DFT results

Compound; Space group; Case; Method; Remark; Result
hydroxylated (0001) surface of hexagonal La2O3 with 10.0 OH groups per nm²; -; "surface O atom (bonded to 3 La, and to Al of the adsorbate; 0.4 Å below the adsorbate-free surface's top heavy atom) beside the adsorbed product of the step O-H* + O-AlMe2* → (O)2AlMe* + CH4 (earlier: AlMe3 monomer binds at O-H and loses Me as CH4), coverage 0.83 × 10¹⁴ cm⁻²"; r2SCAN on r2SCAN+rVV10 geometries; "one of several forms of this termination; the surface is metastable, as it has a lower form; the product may have lower forms; a little less sure, as it converged slowly"; Bader charge of O (with the core hole, counting its charge) -0.90 e
LiF(100) slab; -; ligand transfer F* + Al(NMe2)3 → NMe2* + AlF(NMe2)2, which hands NMe2 to a top Li atom (originally bonded to 5 F), 1.18 nm² supercell; ωB97M-V//r2SCAN+rVV10; not checked against measurements; "adsorption energy before reaction (negative if bound) -1.42 eV; reaction energy (from the separated reactants to the separated products, in the surface's lowest form found) 1.81 eV"
α-cristobalite SiO2(101) at a hydroxyl coverage of 4.9 nm⁻² (one OH per silanol Si); -; "reaction O-AlBr2* + H2O → O-AlBr(OH)* + HBr (co-reactant's ligand exchange; following O-H* + AlBr3 → O-AlBr2* + HBr; the grafted Al is bonded to one O and one OH of the surface), cell area 1.63 nm²"; r2SCAN+rVV10; "the saddle covers only part of the step; so low a frequency is only rough"; lower bound on the transition state's imaginary frequency 88 cm-1
zircon-type ZrSiO4; -; phosphorus–nitrogen defect pair (P_Si–N_O), charge 0, Cs symmetry, local vibrational mode: the highest of 2, mainly a stretch of P-N; PBEsol at r2SCAN's lattice; its lab check passed, but had no case like this; harmonic wavenumber 1159 cm-1
migration of C atoms through the bulk molybdenum lattice; -; -; r2SCAN; this method missed its lab check; migration barrier of the interstitial C 1.32 eV
ordered Sc0.125Al0.875N; Cm; substitutional vanadium impurity at the scandium site, ordered alloy; HSE06; -; "distance from the V atom to its nearest neighbour, N (charge -1) 2.02 Å; displacement of the V atom from the lattice site (charge -1) 0.07 Å"
the gas-phase protolysis Al(CH3CH(CH3)O)(CH3)2 + CH3C(O)OH → Al(CH3C(O)O)(CH3)2 + CH3CH(CH3)OH; -; -; collision theory for hard spheres 5 Å across; "not checked against measurements; no saddle was found, and the real rate may be far lower"; "log10 of an upper bound on the rate constant in cm³ molecule⁻¹ s⁻¹ (100 °C, high-pressure limit) -9.5; log10 of an upper bound on the rate constant in cm³ molecule⁻¹ s⁻¹ (200 °C, high-pressure limit) -9.4; log10 of an upper bound on the rate constant in cm³ molecule⁻¹ s⁻¹ (300 °C, high-pressure limit) -9.4; log10 of an upper bound on the rate constant in cm³ molecule⁻¹ s⁻¹ (400 °C, high-pressure limit) -9.3"
luzonite Ga0.75Al0.25As; P-43m; substitutional phosphorus impurity at the gallium site (P_Ga), alloy with ordered site occupancies, growth conditions best suited to forming the defect, μ_P − μ_P(elemental) = -0.24 eV, μ_Ga − μ_Ga(elemental) = -0.9 eV; r2SCAN with HSE06 band edges; not checked against measurements; "formation energy with Fermi level at valence band top (charge +2) 0.61 eV; formation energy with Fermi level at valence band top (charge +1) 1.24 eV; formation energy with Fermi level at valence band top (charge 0) 2.23 eV; formation energy with Fermi level at valence band top (charge -1) 3.80 eV; formation energy with Fermi level in mid gap 2.07 eV"
C diffusion along the coincidence interface between Cu (111) and the O-terminated (0001) face of α-quartz SiO2; -; near-coincidence 4:1 cell, rotated through 0°, SiO2 layer under 2.8% and 2.8% in-plane strain; PBEsol; "the same calculation in r2SCAN missed its lab check; an idealized interface"; segregation energy from its most stable site in bulk Cu (negative if bound) -0.95 eV
otherwise H-terminated GaN(0001); -; "reaction Zn(C2H5)2(g) + NH2* → NH(ZnC2H5)* + C2H6(g) (exchange with a surface group; the two bonds swap partners) at a surface Ga atom, 0.75 ML H coverage, H on an adjacent Ga, 1.05 nm² surface cell"; RPBE//r2SCAN+rVV10; "not checked against measurements; a barrierless path may exist; a higher saddle may lie on the way; the saddle covers only a later part of the step; the saddle covers only part of the step; the surface rearranged as it relaxed"; reverse barrier (from the adsorbed products) 0.59 eV
cation–anion codoped Pca2₁ HfO2 (Gd on 6.25% of cation sites, F on 3.12% of anion sites); -; fully relaxed, one Hf30Gd2O62F2 SQS, lowest unconstrained polarization switching pathway found for 32 f.u.; HSE06 on r2SCAN+rVV10 geometries; not checked against measurements; switching barrier 64.9 meV per formula unit
transformation of H2O2 plus GeF(OH)(SiH3)2 into H2O plus GeF(OH)(SiH3)(OSiH3) under aqueous conditions; -; non-ionized species at 1 mol·L⁻¹ in pure water, solvent not modeled explicitly; PBE0-D3(BJ)/SMD//B3LYP-D4; checked against only a few measurements; Gibbs energy of reaction at 25 °C -433.5 kJ/mol
five-coordinate site of ScF3(100); -; "ligand transfer F* + AlCl(CH3)2 → Cl* + AlF(CH3)2, which hands Cl to a top Sc atom (originally bonded to 5 F; already with 1 Cl in place of as many F), 1.62 nm² supercell"; r2SCAN+rVV10; "other bonds change too; the saddle covers only part of the step; the saddle may be that of another motion"; "zero-point correction to the activation barrier (from the adsorbed state) 0.01 eV; zero-point correction to the transition-state energy (relative to the separated reactants) 0.02 eV"
corundum (Al2O3); -; Bi replacing Al, net spin 0 μB at charge +2 and 1 μB at charge +1; r2SCAN; such energies were too low in their lab check; "vertical emission energy if radiative (electron capture at charge +2) 4.04 eV; vertical photoionization energy (electron release from charge +1) 6.68 eV; vertical emission energy if radiative (hole capture at charge +1) 0.47 eV; vertical photoionization energy (hole release from charge +2) 3.11 eV"
reaction SiH2Cl2* → SiH2Cl* + Cl* on Si-terminated C54-TiSi2(111) precovered with 3.9 (Cp) per nm²; -; supercell area of 1.82 nm²; harmonic transition-state theory on RPBE//rev-vdW-DF2; "the layer has a lower arrangement that the search missed; the barrier may be too high, as the path starts above the reactants' lowest state; only an estimate, as no saddle converged; further bonds break past the saddle"; log10 of the reaction probability per collision from the gas (300 °C, if the layer doesn't block it) -19.0
amorphous oxide of Ga and Zn in the atomic ratio 1:2; -; "O atom (bonded to 4 Zn; 3.63 Å from the defect) at interstitial H (charge -1; as a hydroxyl; nearest metals Zn at 2.2 Å, Zn at 2.4 Å, Zn at 2.4 Å, Zn at 2.4 Å and Zn at 2.7 Å)"; LAK on r2SCAN geometries; "such values missed their lab check; a learned potential made the glass; metals trap two of the electrons, and in HSE06 such forms are almost never as stable as charge +1; includes a lasting rearrangement of the glass"; quadrupole coupling C_Q of ¹⁷O -2.04 MHz
m-hafnium oxide; -; scandium–lutetium defect pair (Sc_Hf–Lu_Hf), most stable configuration of each charge state; HSE06; "the pair may not be bound; not checked against measurements"; "change in formation energy at a hydrostatic volume change of -1.5% (charge -2, Fermi level at the valence band top) 141 meV; change in formation energy at a hydrostatic volume change of +1.5% (charge -2, Fermi level at the valence band top) -116 meV; change in formation energy at -2% biaxial strain in the (001) plane (charge -2, Fermi level at the valence band top) 396 meV; change in formation energy at +2% biaxial strain in the (001) plane (charge -2, Fermi level at the valence band top) -310 meV; change in formation energy at -1% strain under uniaxial stress along [100] (charge -2, Fermi level at the valence band top) 116 meV; change in formation energy at +1% strain under uniaxial stress along [100] (charge -2, Fermi level at the valence band top) -116 meV"
V_O near the interface of orthorhombic Hf0.5Zr0.5O2 with its (100) face on amorphous Al2O3; -; 1.3 Å into the amorphous Al2O3 from interface 1, total charge 0, reaction: the O vacancy + H2 → 2 H on its cations; HISS; "one path at one site in one model; not checked against measurements"; reverse barrier 2.35 eV
W(CO)6 on the Si(100)-(2×1):F surface, one F on every dimer atom; -; undissociated, 0.85 molecules/nm²; RPBE-D3//r2SCAN+rVV10; not checked against measurements; adsorption energy (negative if bound) -0.47 eV
V_Si near the SiO2/4H-SiC(1-100) interface; -; 4-fold C-coordinated site in 4H-SiC, 3.7 Å away from interface 1; HSE06; "one site in one model; this method missed its lab check"; "transition level above valence band of 4H-SiC (-1/-2) 2.28 eV; transition level below conduction band of 4H-SiC (-1/-2) 0.85 eV; transition level above valence band of amorphous SiO2 (-1/-2) 4.43 eV; transition level below conduction band of amorphous SiO2 (-1/-2) 3.04 eV; transition level above valence band of 4H-SiC (-2/-3) 2.86 eV; transition level below conduction band of 4H-SiC (-2/-3) 0.28 eV"
m-zirconia; -; niobium–germanium defect pair (Nb_Zr–Ge_Zr), charge -2, spin 1/2, about C1 symmetry, nucleus: O with 1 Ge at 2.02 Å, 1 Zr at 2.05 Å and 1 Nb at 2.06 Å, 2.06 Å from the atom with the most spin; HSE06; -; "principal ¹⁷O hyperfine value (smallest in size) -4.13 MHz; principal ¹⁷O hyperfine value (middle in size) 7.21 MHz; principal ¹⁷O hyperfine value (largest in size) 7.97 MHz; core-polarization part of the isotropic ¹⁷O hyperfine coupling 1.42 MHz"
wurtzite AlN; P63mc; Ga on Al's site next to Zr on Al's site, charge +1, atom: Ga with 4 N at 1.93 to 1.97 Å, part of the defect; PBEsol ΔSCF on r2SCAN geometries; such values missed their lab check, which had only other elements; core-level Ga 2p binding-energy shift (relative to Ga on Al's site at charge 0) 0.54 eV
the gas-phase ion-pair formation e⁻ + VCl3(OtBu) → VCl2(OtBu)⁺ + Cl⁻ + e⁻; -; -; PBE0-D3(BJ)//ωB97X-D3(BJ); not checked against measurements; thermochemical threshold energy at 0 K 7.78 eV
yttrium-doped Hf0.5Zr0.5O2 in the polar Pca2_1 phase, Y on 12.5% of cation sites with compensating V_O on 3.12% of O sites; -; (001)-oriented film at -2% epitaxial strain, biaxial, one Hf14Zr14Y4O62 special quasirandom structure, uniform switching through the Pbcm phase, oxygen ions passing through the cation planes; PBEsol; not checked against measurements; "switching barrier 146.1 meV per formula unit; energy of the reversed state relative to the start, with the dopants left in place 20.8 meV per formula unit; spontaneous polarization (half the charge switched along c) 75.9 μC/cm²"